Computed values

Calculations on As_{C} in cubic diamond (carbon) (charge 0, spin 1/2, about C3v symmetry, nucleus: As with 4 C at 1.77 to 1.79 Å, part of the defect and with the most spin) with HSE06 (remark: the cell is far too small for this state; the isotropic part lacks core polarization; in a test radical the isotropic part was over 25% off the all-electron value) yield a ⁷⁵As principal hyperfine coupling constant of smallest magnitude of -18.9 MHz, a ⁷⁵As A-tensor principal value (second largest in magnitude) of -18.9 MHz and a ⁷⁵As A-tensor principal value A_3 (ordered by increasing magnitude) of 74.4 MHz.
Calculations on O on As's site in zinc-blende GaAs (F-43m) (charge 0, spin 1/2, about C3v symmetry, nucleus: As with 4 Ga at 2.44 to 2.46 Å, 2.46 Å from the atom with the most spin, mean of 3 alike) with HSE06 (remark: this charge is never the stable one; the isotropic part lacks core polarization; in a test radical the isotropic part was over 25% off the all-electron value) yield a ⁷⁵As principal hyperfine coupling constant of smallest magnitude of 70.6 MHz, a ⁷⁵As A-tensor principal value (second largest in magnitude) of 75.0 MHz and a ⁷⁵As A-tensor principal value A_3 (ordered by increasing magnitude) of 118 MHz.
With HSE06, we obtain for As on N's site in wurtzite AlN (P63mc) (charge +3, spin 1/2, about C1 symmetry, nucleus: As with 1 N at 1.97 Å and 4 Al at 2.28 to 2.53 Å, part of the defect and with the most spin) (remark: the isotropic part lacks core polarization; in a test radical the isotropic part was over 25% off the all-electron value) a ⁷⁵As principal hyperfine coupling constant of smallest magnitude of -268 MHz, a ⁷⁵As A-tensor principal value (second largest in magnitude) of -279 MHz and a ⁷⁵As A-tensor principal value A_3 (ordered by increasing magnitude) of 364 MHz.
With HSE06, we obtain for As on Si's site next to C on Si's site in α-quartz SiO2 (P3221) (charge 0, spin 1/2, about C1 symmetry, nucleus: As with 4 O at 1.73 to 1.90 Å, part of the defect and with the most spin) (remark: this charge is never the stable one; the isotropic part lacks core polarization; in a test radical the isotropic part was over 25% off the all-electron value) a ⁷⁵As principal hyperfine coupling constant of smallest magnitude of 3772 MHz, a ⁷⁵As A-tensor principal value (second largest in magnitude) of 3820 MHz and a ⁷⁵As A-tensor principal value A_3 (ordered by increasing magnitude) of 4058 MHz.